{"formula": "MoWSe4", "case": "ultrathin sheet, uniaxial strain of +3.6% in the sheet plane, transverse to the shortest primitive vector, no Poisson relaxation", "xc": "PET-OMat-S (machine-learned potential)", "strain energy per atom [meV atom⁻¹]": 12.54, "σ2D (uniaxial, tensile positive) [N/m]": 3.420}
{"formula": "Bi2Sb4Se6Te3", "case": "sheet, +2.4% biaxial strain in its plane", "xc": "PET-OMat-S (machine-learned potential)", "strain energy per atom [meV atom⁻¹]": 7.680, "average in-plane stress σ2D (+ tensile, − compressive) [N/m]": 1.602}
{"formula": "Hg2Pt", "sg": "P4/mmm", "case": "under uniaxial strain of +3% in the [110] direction, other dimensions fixed", "xc": "PET-MAD-S 1.6 (machine-learned potential)", "strain energy per atom [meV atom⁻¹]": 6.550, "σ (uniaxial, tension positive) [GPa]": 3.041}
{"formula": "VZrHfN3", "sg": "P3m1", "case": "(0001)-plane biaxial strain: -1.6%", "xc": "PET-OMat-S (machine-learned potential)", "strain energy per atom [meV atom⁻¹]": 6.557, "half-trace of the in-plane stress tensor (compression negative) [GPa]": -5.927}
{"formula": "delafossite CuInO2", "sg": "R-3m", "case": "-3% biaxial strain in the (0001) plane", "xc": "PET-OMat-S (machine-learned potential)", "strain energy per atom [meV atom⁻¹]": 14.55, "half-trace of the in-plane stress tensor (compression negative) [GPa]": -5.612}
{"formula": "cotunnite (PbCl2)", "case": "(010)-plane biaxial strain: +2.4%", "xc": "PET-OMat-S (machine-learned potential)", "strain energy per atom [meV atom⁻¹]": 1.586, "half-trace of the in-plane stress tensor (compression negative) [GPa]": 0.351}
{"formula": "Pb5S3Te2", "sg": "I4/mmm", "case": "(110)-plane biaxial strain: -0.75%", "xc": "PET-MAD-S 1.6 (machine-learned potential)", "strain energy per atom [meV atom⁻¹]": 1.384, "half-trace of the in-plane stress tensor (compression negative) [GPa]": -0.990}
{"formula": "GaTiSb", "sg": "Fdd2", "case": "(010)-plane biaxial strain: +2.4%", "xc": "MACE-MPA-0 (machine-learned potential)", "strain energy per atom [meV atom⁻¹]": 9.117, "half-trace of the in-plane stress tensor (compression negative) [GPa]": 3.144}